α-cristobalite SiO2(101) with 4.9 single silanols per nm², reaction O-H* + GaCl3 → O-GaCl2* + HCl (first ligand exchange), 1.63 nm² cell by r2SCAN+rVV10 → highest occupied orbital energy E_HOMO of the reacted slab (vacuum level at zero, any gaseous product desorbed) -8.41 eV, vacuum-aligned lowest empty level of the slab after reaction and purge of any gaseous product -2.22 eV, outward dipole moment change Δμ per cell after the reaction step, relative to the surface before it, excluding any gas-phase product -0.26 e Å
baddeleyite-type HfO2, Ca dopant on a Hf site next to a Ta dopant on a Hf site, charge -2, spin 1/2, about C1 symmetry, nucleus: O with 3 Hf at 2.09 to 2.29 Å and 1 Ta at 2.26 Å, 2.26 Å from the atom with the most spin by DD-PBE0 on HSE06 geometries → isotropic ¹⁷O hyperfine constant A_iso -0.04 MHz, A_dip(¹⁷O) (A∥ = A_iso + 2A_dip) -3.84 MHz, ¹⁷O quadrupolar coupling constant C_Q -1.07 MHz, net spin within the atom's Voronoi cell 0.041 electrons